{"formula": "monoclinic calcium neptunium chloride CaNpCl6", "sg": "#12", "xc": "r²SCAN+rVV10", "cell volume per atom [Å3/atom]": 29.0}
{"formula": "YBiTe3", "sg": "R3m", "xc": "r²SCAN+rVV10", "cell volume per atom [Å3/atom]": 34.5}